Crystal & Space group & Functional & avg. 1NN shell distance (Pd site) [angstrom] \\
\hline
Mg$_3$CdHf$_4$Pd$_6$ & Pm & r²SCAN & 2.905 \\
NiPd$_5$In$_4$ & C2/m & r²SCAN & 2.765 \\
ZrPd$_3$Ge$_4$ & Pm & r²SCAN & 2.772 \\